DFT results

Compound; Case; Method; Remark; IR intensity per cell with the field normal to the surface [km/mol]
hydroxylated (101) face of α-cristobalite SiO2 with 4.9 OH nm⁻² present as single silanols; "band of the O-H stretch of OH bonded to Si (the lower in wavenumber of 2 such; one mode per cell) at the reacting site after the step O-SiMe3* + Si2Cl6 → O-Si(SiCl3)Cl2* + SiMe3Cl (earlier: SiMe3(NMe2) binds at O-H and loses NMe2 as HNMe2; SiCl3 = trichlorosilyl), slab model with a cell area of 1.6 nm²"; r2SCAN+rVV10; "not checked against measurements; the product may have lower forms"; 4.9